Compound & Symmetry & Case & Functional & Remark & Result \\
\hline
Pb3O4 & P42/mbc & Fe substituting for Pb (3-fold site), 1 in 12 & vdW-DF-cx & doubtful: the moment doesn't fit the electron count, so bands are partly filled on this k-mesh & net spin magnetic moment per cell 4.135 μ_B; largest single-site spin moment (m$_{max}$) 3.484 μ_B \\
Sb$_6$SSe$_3$Te$_5$ & Cm & nanosheet, 1-layer-thick film & r²SCAN+D3(BJ) & - & calculated E$_g$^dir 1.022 eV \\
sodium palladium thallium fluoride NaPdTl$_2$F$_6$ & I4/mmm & (100) face, 5.9 Å thick film & r²SCAN+SOC & - & N(E) within ~0.2 eV of E$_F$ 0.518 states/eV per atom \\
Ir2Cu3Al3 & P3m1 & - & GGA-PBEsol & - & bulk modulus K 164 GPa \\
Ru$_2$BC$_3$ & Fmm2 & - & r²SCAN & - & v$_t$ (polycrystal) 4.014 km/s; θ$_D$ from elastic constants 640.5 K \\
vanadium cobalt silicide VCoSi & R$\bar{3}$m & (11$\bar{2}$0) face, 5.6 Å thick film & r²SCAN+rVV10 & doubtful: it includes the strain energy of another functional's geometry & γ$_{surf}$ 2.3 J m⁻² \\
Nb2WTiO8 & Cmmm & (010) surface, 3.4 Å film & GGA-PBEsol & - & γ$_{surf}$ 1.2 J m⁻² \\
scandium selenide ScSe$_2$ & P$\bar{1}$ & - & rVV10 & - & m$_e$* 0.44 mₑ \\
Ta2IrNiSi4 & Pm & - & GAM & - & N(E) within ~0.4 eV of E$_F$ 0.367 states/eV per atom \\
strontium lanthanum platinum phosphide SrLaPt$_2$P$_2$ & P$\bar{3}$m1 & neutral antisite Sr on the La sublattice, supercell of 24 atoms & r²SCAN & - & mean radial shift ⟨Δr⟩ of the defect's first neighbours (negative if inward) 0.016 Å; maximum displacement of a host atom from its unrelaxed position 0.024 Å \\
intermetallic Mg$_4$Rh$_3$Ni & R$\bar{3}$m & Ca replacing Mg (next to 3 Ni and 5 Rh), 1 in every 16 substituted & GGA-PBEsol & - & N(E) within ~0.4 eV of E$_F$ 0.631 states/eV per atom \\
Co$_7$Ge$_3$Si & P3m1 & Ni replacing Co (next to 6 Co, 2 Ge and 3 Si), 1 in every 21 substituted & r²SCAN & doubtful & net spin magnetic moment per cell 17.61 μ_B \\
PbSnSSe & R$\bar{3}$m & (10$\bar{1}$0) face, 4.8 Å thick film & HSE & doubtful: a label or description may not fit the structure that was computed & calculated E$_g$^dir 1.178 eV \\
intermetallic Ru$_7$Ir$_3$ & P$\bar{6}$m2 & Cu replacing Ru (site 1 of 4), 4.76% Cu substitution & HSE12s & - & N(E) within ~0.4 eV of E$_F$ 0.691 states/eV per atom \\
vanadium selenide V$_2$Se$_3$ & - & neutral Se vacancy (site 1 of 3) in a sheet, 30-atom supercell, V-rich conditions & r²SCAN+SOC & doubtful: it includes the strain energy of another functional's geometry & defect formation energy 1.9 eV \\
intermetallic MnFe$_2$CoNi$_2$ & P4mm & (110) face, 3.5 Å thick film & GGA-PBEsol & - & N(E) within ~0.2 eV of E$_F$ 1.230 states/eV per atom; spin polarisation of the electronic states near the Fermi level -54.26 %; largest single-site spin moment (m$_{max}$) 3.679 μ_B \\
SrCaMnSe3 & Cmcm & I substituting for Se (6-fold site), 1 in 18 & HSE & not the ground state; doubtful: it includes the strain energy of another functional's geometry & ΔE$_{sub}$ 2.4 eV \\
SnSi$_5$C$_6$ & Cm & - & PBE0@PBE & - & calculated maximum gap around the Fermi energy 3.501 eV; calculated gap between the highest occupied and lowest unoccupied levels 3.501 eV \\
La$_2$S$_3$ (dilanthanum trisulfide) & C2/m & (010) face, 18.9 Å thick film & HISS & doubtful: it includes the strain energy of another functional's geometry & γ$_{surf}$ 0.4 J m⁻² \\
sodium lithium platinum oxide NaLi$_3$PtO$_4$ & Cm & - & GGA-PBEsol & doubtful: a missing or small moment may come from starting with too little spin, or none & calculated bandgap 0.0 eV \\
intermetallic ZrPd$_5$Ag$_2$ & I4/mmm & - & GGA-PBEsol & - & N(E) within ~0.4 eV of E$_F$ 0.368 states/eV per atom \\
intermetallic Rh$_7$Ni & Fm$\bar{3}$m & - & HSE & - & N(E) within ~0.4 eV of E$_F$ 0.756 states/eV per atom; spin polarisation of the electronic states near the Fermi level -10.02 %; largest single-site spin moment (m$_{max}$) 1.368 μ_B \\
In3Ga2P4As & I-4m2 & Si substituting for As, 1 in 5 & r²SCAN+rVV10 & - & calculated maximum gap around the Fermi energy 0.959 eV; calculated gap between the highest occupied and lowest unoccupied levels 0.000 eV \\
Rb4CuSi2O7 & P-1 & N substituting for O (site 3 of 4), 1 in 14 & AM05+U & - & net spin magnetic moment per cell 3 μ_B; largest single-site spin moment (m$_{max}$) 0.574 μ_B \\
Ti3AuC & Pm-3m & Si substituting for C, 1 in 8 & r²SCAN & - & unit-cell parameter a 4.210 Å; doped-site bond distance d$_{avg}$, averaged over the 6 nearest neighbours 2.281 Å; per-atom volume change ΔV/V$_0$ 3.429 % \\
wurtzite cuprous hydride & - & Pb replacing Cu, 1 in every 18 substituted & GGA-PBEsol & - & ΔE$_{sub}$ 2.0 eV \\
lutetium bismuth oxide LuBiO$_4$ & P2/c & (001) face, 10.8 Å thick film & rev-vdW-DF2 & - & E$_{vac}$ − E$_{CBM}$ 6.5 eV \\
intermetallic NbIr$_8$ & I4/mmm & neutral Ir vacancy (next to 10 Ir and 2 Nb), supercell of 27 atoms & HSE & - & N(E) within ~0.4 eV of E$_F$ 0.715 states/eV per atom \\
intermetallic Pd$_3$Ni$_7$ & P$\bar{6}$m2 & - & r²SCAN & - & unit-cell parameter a 2.599 Å; cell length c 20.76 Å \\
gold indium bismuth antimonide Au$_3$In$_3$BiSb$_2$ & P3m1 & (11$\bar{2}$0) face, 9.3 Å thick film & HSE & - & calculated bandgap 0.0 eV \\
SrHN & Cmcm & (001) face, 13.6 Å thick film & DFT-LDA & doubtful: it includes the strain energy of another functional's geometry & γ$_{surf}$ 0.4 J m⁻² \\
intermetallic PdAu$_2$Sn$_2$ & C2/c & neutral Pd interstitial, 30-atom host supercell, chemical potentials taken from the elemental phases & r²SCAN & - & defect formation energy 0.1 eV \\